Simulation summary

Fe2NiSi (space group I4/mmm, tetragonal) was studied in r2SCAN meta-GGA, where its reflectivity (450 nm) equals 51 %, its reflectivity (550 nm) equals 58 %, its reflectivity (633 nm) equals 61 % and its reflectivity (650 nm) equals 61 %. Ni2Nb9S6 (space group P-62m, hexagonal) was studied in r2SCAN meta-GGA, where its reflectivity (450 nm) equals 46 %, its reflectivity (550 nm) equals 50 %, its reflectivity (633 nm) equals 49 % and its reflectivity (650 nm) equals 49 %. Within r2SCAN meta-GGA, Mg6Pt2Sn (space group Immm, orthorhombic) is found to have a reflectivity (450 nm) of 66 %, a reflectivity (550 nm) of 74 %, a reflectivity (633 nm) of 76 % and a reflectivity (650 nm) of 75 %. SrLa2Pt2 (space group P4/mbm) was studied in r2SCAN meta-GGA, where its reflectivity (450 nm) equals 38 %, its reflectivity (550 nm) equals 44 %, its reflectivity (633 nm) equals 55 % and its reflectivity (650 nm) equals 56 %. CaY2ScAs4 (space group P2/m, monoclinic) was studied in r2SCAN meta-GGA, where its reflectivity (450 nm) equals 30 %, its reflectivity (550 nm) equals 29 %, its reflectivity (633 nm) equals 32 % and its reflectivity (650 nm) equals 33 %. Zr4AuZn5 (space group C2/m, monoclinic) was studied in r2SCAN meta-GGA, where its reflectivity (450 nm) equals 44 %, its reflectivity (550 nm) equals 46 %, its reflectivity (633 nm) equals 52 % and its reflectivity (650 nm) equals 53 %. Ca2IrC (space group P4/mmm, tetragonal) was studied in r2SCAN meta-GGA, where its reflectivity (450 nm) equals 31 %, its reflectivity (550 nm) equals 37 %, its reflectivity (633 nm) equals 37 % and its reflectivity (650 nm) equals 35 %. Within r2SCAN meta-GGA, NiCu3Zn2 (space group C2/m, monoclinic) is found to have a reflectivity (450 nm) of 58 %, a reflectivity (550 nm) of 66 %, a reflectivity (633 nm) of 72 % and a reflectivity (650 nm) of 73 %.